Calculated properties

At the r²SCAN+rVV10 level, Br5 Cs2 Ga1 (I4mm) shows a theoretical direct band gap of 2.73 eV.
At the r2SCAN level, YZrFe6B4 (Pmmm) shows a maximum ρλ over the transport axes of 18.4 ×10⁻¹⁶ Ω m² and a spin polarization of the current of 36 %.
At the r²SCAN+rVV10 level, Bi2 Sr1 Zn2 (Fmmm) shows a ratio of absorption cross-section to particle volume for a small sphere suspended in water at wavelengths of 400 to 700 nm of 14 μm²/μm³ and a ratio of absorption cross-section to particle volume for a small sphere suspended in water at wavelengths of 700 to 1350 nm of 4.4 μm²/μm³.
At the r²SCAN+rVV10 level, Se6 Tl1 U2 (Immm) shows a largest spin magnetic moment in an atom-centered sphere of 1.96 μB.
At the r2SCAN level, Au4 Cu7 Ge1 (P-1) shows a Vzz(Ge) of 15.3 ×10²¹ V/m², a Ge-site field-gradient asymmetry parameter of 0.19, an absolute value of the nuclear quadrupole coupling constant of germanium of 72.3 MHz and a frequency of the uppermost Ge NQR line of 12.0 MHz.
According to r²SCAN+rVV10 shifted to the HSE06 gap, C5H22B11NSn (P-1) has a refractive index in the long-wavelength limit of 1.83, a high-frequency dielectric constant of 3.33, a refractive index at a wavelength of 589 nm of 1.86, a long-wavelength birefringence of 0.124, a birefringence value (Δn) at λ = 589 nm of 0.142 and an Abbe value of 32.
According to r2SCAN, Ca3 Pd2 Zn7 (R-3m) has a width of the energy range where the principal components of Re ε differ in sign of 0.00 eV and a mean interband ε″ (800–2500 nm) of 55.
According to r²SCAN+rVV10, Cl1 Cr2 I1 Te2 (Pmm2) has an average volume of chromium atoms by Bader partitioning of 11.8 Å3, an average volume of tellurium atoms by Bader partitioning of 33.7 Å3, an average volume of iodine atoms by Bader partitioning of 42.7 Å3 and an average volume of chlorine atoms by Bader partitioning of 30.1 Å3.
At the r2SCAN level, Ga2 La2 Pd1 (C2/m) (remark: metallic, and in good metals electrons carry most of the heat) shows a bulk modulus divided by modulus of rigidity of 2.60, a vl of 3.76 km s⁻¹, a vt of 1.90 km s⁻¹, a Debye velocity of 2.13 km s⁻¹, a θD of 221 K and a minimum lattice contribution to the thermal conductivity of 0.51 W m-1 K-1.
At the r2SCAN level, Pt5Ag6 (C2/m) shows a per-atom electron population of the occupied Pt(5d) states of 9.1, a mean energy of the filled platinum 5d states measured from the Fermi level of -2.71 eV, a per-atom electron population of the occupied Ag(4d) states of 9.8 and a mean energy of the filled silver 4d states measured from the Fermi level of -4.47 eV.
At the r2SCAN level, Ba3 O16 Pb1 S4 (Pm) shows a per-atom electron population of the occupied Ba(5p) states of 6.0, a Ba 5p-band center vs. VBM (occupied states) of -9.94 eV, a per-atom electron population of the occupied Pb(6s) states of 2.0, a Pb 6s-band center vs. VBM (occupied states) of -4.86 eV, a per-atom electron population of the occupied Pb(6p) states of 0.7 and a Pb 6p-band center vs. VBM (occupied states) of -3.88 eV.
According to r²SCAN+rVV10, As1 Bi1 Ca2 Eu2 O1 (I4mm) has a magnetic moment of 2.00 μ_B/atom.
At the r²SCAN+U+rVV10 level, Ca1 Cl9 K3 Mn2 (P-3m1) shows an electron DOS effective mass of 8.4 mₑ, an effective density of states in the conduction band at room temperature of 6.1e+20 per cm³, a spacing of the two lowest conduction bands in the spin channel of the CBM of 0.01 eV, a mh of 6.4 mₑ, a valence band DOS mass of 11 mₑ and a 300 K effective density of valence-band states NV of 9.5e+20 per cm³.
At the r2SCAN level, Ag1 Ga1 Y1 (Imm2) shows an average volume per atom of 20.9 Å³/atom.
According to r²SCAN+U, H4 K2 Mn3 O12 P4 (R-3m) has an average volume of potassium atoms by Bader partitioning of 18.5 Å3, an average volume of manganese atoms by Bader partitioning of 10.1 Å3, an average volume of hydrogen atoms by Bader partitioning of 8.1 Å3, an average volume of phosphorus atoms by Bader partitioning of 3.6 Å3 and an average volume of oxygen atoms by Bader partitioning of 15.6 Å3.
According to r²SCAN+U+rVV10, Br6 Cu2 Rh1 (C2/m) has a theoretical band gap Eg of the nonmetallic spin channel of 1.07 eV.
At the HSE06 level, Cl5 Mn2 Tl1 (Cmcm) shows a theoretical bandgap energy of 4.90 eV.
At the r²SCAN+rVV10 shifted to the HSE06 gap level, Cl10 K4 O1 Ru2 (I4/mmm) shows an ordinary-ray index of refraction at a wavelength of 589 nm of 1.96 and an index of refraction for c-polarized light (589 nm) of 5.03.
At the r2SCAN level, Bi1 Mg2 S1 (R-3m) shows a Vzz(Mg) of -0.62 ×10²¹ V/m², a Mg-site field-gradient asymmetry parameter of 0.00, an absolute value of the nuclear quadrupole coupling constant of magnesium of 2.99 MHz, a frequency of the uppermost Mg NQR line of 0.897 MHz, a Vzz(Bi) of -49.4 ×10²¹ V/m² and a Bi-site field-gradient asymmetry parameter of 0.00.
According to r2SCAN, Co3 Fe2 (R-3m) has a Vzz(Fe) of -0.88 ×10²¹ V/m² and a Fe-site field-gradient asymmetry parameter of 0.00.
At the r²SCAN + spin-orbit coupling level, Ga1 O3 Sc1 (Pnma) shows a spin-splitting energy ΔE (VB) of 0.00 meV, a coefficient α of the SOC-induced valence-band spin splitting of 0.00 eV Å, a CB spin splitting of 0.00 meV and a spin-splitting coefficient α for conduction electrons of 0.00 eV Å.
At the r2SCAN level, Er8CoGa3 (P63mc) shows a per-atom electron population of the occupied Ga(4p) states of 2.6 and a mean energy of the filled gallium 4p states measured from the Fermi level of -1.92 eV.
According to r2SCAN, Na1 O14 P4 Rh2 (P-1) has an average volume of sodium atoms by Bader partitioning of 9.8 Å3, an average volume of rhodium atoms by Bader partitioning of 11.1 Å3, an average volume of phosphorus atoms by Bader partitioning of 2.8 Å3 and an average volume of oxygen atoms by Bader partitioning of 14.6 Å3.
According to r2SCAN, In1 Ni1 Tb1 (P-62m) has a formation energy of -0.56 eV per atom.
According to r²SCAN+rVV10, As2 Hg1 K1 Rb1 Zn1 (P3m1) has a CIELAB lightness L* of 63, an a* (CIELAB colour) of -6, a colour coordinate b* of -4 and a CIE 1976 a,b chroma of 7.
According to r²SCAN+U, La1 Mn2 O7 Sr2 (I4mm) has a magnetisation μ0M of 0.54 T and a spin polarization at the Fermi level of 100 %.
According to r2SCAN, Ru1 Si2 Ti1 Y1 (I-4m2) has a per-atom electron population of the occupied Si(3p) states of 3.0 and a mean energy of the filled silicon 3p states measured from the Fermi level of -3.17 eV.
At the r2SCAN level, Ac2 Ca3 O14 Sb3 (C2/m) shows a magnetic moment of 0.05 μ_B/atom.
At the r²SCAN+rVV10 level, C13H13Cl4N2OSb (P-1) shows a formation energy of -0.28 eV per atom.
According to r2SCAN, Ba2 Cu1 Ge2 Si1 (Fmmm) has an imaginary dielectric function ε2 (interband only) at 3 eV of 13 and an imaginary dielectric function ε2 (interband only) at 5 eV of 7.2.
At the r2SCAN level, L10 FeNi (P4/mmm) shows a N_3d(EF) of Fe in states/(eV·Fe atom) of 0.62 and a N_3d(EF) of Ni in states/(eV·Ni atom) of 0.39.
At the HSE06 level, Rh3 S8 (P21/c) shows a theoretical bandgap energy of 0.00 eV.